- Cr3Si-type Mo3Sn, tin-site tantalum (Ta(Sn)), sublattice concentration 1/8: r2SCAN meta-GGA substitution energy -0.04 eV
- (1 0 1) tetragonal Zr4CuAs surface (space group P4/mcc), thickness t = 8.3 Å: MACE-MPA-0 (machine-learned potential) surface energy 1.52 J/m2
- Fe2Ni3Cu (space group P4/mmm), (110) surface, 3.5 Å film: r2SCAN meta-GGA work function 4.66 eV
- hexagonal AuInBi (space group P63mc): HSE06 hybrid DFT (remark: doubtful: it includes the strain energy of another functional's geometry) formation energy -0.06 eV/atom
- cubic Ti6IrPd (space group Pm-3), iridium-site copper (Cu(Ir)), sublattice concentration 1/4: r2SCAN meta-GGA substitution energy 2.04 eV
- (10-10) hexagonal FeB4 surface (space group P63/mmc), thickness t = 7.4 Å: r2SCAN meta-GGA mean distance to the nearest neighbour 1.761 Å, distance between the film's outermost nuclei 5.728 Å, shortest distance between two atoms 1.668 Å
- (1 0 0) monoclinic Co3Ni2O8 surface (space group C2/m), thickness t = 13.3 Å: r2SCAN meta-GGA mean distance to the nearest neighbour 1.837 Å, distance between the film's outermost nuclei 12.07 Å, shortest distance between two atoms 1.795 Å
- tetragonal Co4PtNi4 (space group I4/mmm): PET-OMat-S (machine-learned potential) lowest optical phonon at the zone centre (negative if imaginary) 135.0 cm⁻¹